{"compound": "orthorhombic GaAl2NP2", "space_group": "No. 44", "system": "external pressure of 4.5 GPa", "method": "r2SCAN", "largest Al–ligand distance in the first coordination shell [angstrom]": 1.867, "ΔV/V0 [%]": -3.706}